First-principles data

the aqueous oxidation of the Si-H bond of Si(OH)3-H by H2O2 with HF, 3 further explicit waters, etchant at 1 mol/L, its parts already together, an alternative to the lowest path found, multistep oxidation
functional: LC-ωPBE-D3(BJ)/SMD//B3LYP-D4
remark: this method missed its lab check; a structure keeps a stray imaginary mode
effective activation Gibbs energy at 25 °C (maximum rise above the lowest preceding minimum, reactants included): 138.5 kJ/mol

Sn-O bond breaking by HF(aq) in SnO2 modeled as a SnF3-OSn(OH)3 cluster, explicit solvation by 3 further H2O, 1 mol dm⁻³ etchant, mechanism in which the metal first coordinates the new ligand
functional: LC-ωPBE-D3(BJ)/SMD//B3LYP-D4
remark: this method missed its lab check; the metal has fewer neighbors than in many solids, so may react far more easily than its film; the metal may hold too few waters; ωB97M-V's barriers on metals are below measured ones; forms with a further bridge, which can be much lower, were left out
effective activation Gibbs energy at 25 °C (maximum rise above the lowest preceding minimum, reactants included): 70.5 kJ/mol
decadic logarithm of the Eyring–Polanyi rate per bond in s⁻¹ at 25 °C with etchant at 1 mol dm⁻³: 0.4